## trigonal K3NaTeSeO8 (P3m1)
DFT-LDA results
remark: doubtful: it includes the strain energy of another functional's geometry
ΔE_mix vs. P-3m1 K3NaSe2O8 and P-3m1 K3NaTe2O8: 5.358 meV atom⁻¹